First-principles data

[ωB97X-D3(BJ)] the gas-phase protolysis Si(CH3)4 + CH3C(O)OH → Si(CH3)3(OC(CH3)(O)) + CH4: Si-C distance (reacting bond in the first reactant) = 1.88 Å, Si-C Mayer bond order (reacting bond in the first reactant) = 1.12, Hirshfeld charge on the Si in the first reactant = 0.39 e, H-O distance (reacting bond in the second reactant) = 0.97 Å, H-O Mayer bond order (reacting bond in the second reactant) = 0.95
[ωB97X-D3(BJ)] intermediate of the gas-phase reaction CoCp2 + Si(OCH3)(OSiH3)3 → Co(CH3O)Cp + Si(OSiH3)3(cyclo[CHCHCHCHCH]), doublet, with both the old and the new bonds; second reactant: a molecular model of a methoxy group; surface modeled: silica: Si-C distance (bond that the reaction forms) = 1.93 Å, Si-C Mayer bond order (bond that the reaction forms) = 0.87
[B3LYP-D4/C-PCM] the second transition state in the aqueous cleavage of the Si-C bond of Si(OH)F2-CH3 (a cluster model of a low-k organosilicate) by two HF, 3 further explicit waters, etchant at 1 mol/L, its parts already together, associative path; at this point: Si-C breaks and 3 H transfers: Si-C distance (bond to the leaving group) = 2.107 Å, magnitude of the imaginary frequency = 1332 cm-1
[ωB97X-D3(BJ)] the gas-phase ligand exchange SiBr4 + Ga(CH3)3 → SiBr3CH3 + Ga(CH3)2Br: Si-C distance (new bond in the first product) = 1.84 Å, Si-C Mayer bond order (new bond in the first product) = 1.20, Hirshfeld charge on the Si in the first product = 0.30 e, Ga-Br distance (new bond in the second product) = 2.31 Å, Ga-Br Mayer bond order (new bond in the second product) = 1.02, Hirshfeld charge on the Ga in the second product = 0.50 e